Computed values

- H-passivated Si(110) with a single H bonded to every outermost Si atom, butanethiol adsorbed, 1.25 nm² supercell, gas pressure 10 Pa: transition-state theory on rev-vdW-DF2//r2SCAN+rVV10 (remark: not checked against measurements) common logarithm of the fraction of sites occupied by the intact molecule at equilibrium at 250 °C, disregarding reactions -9.4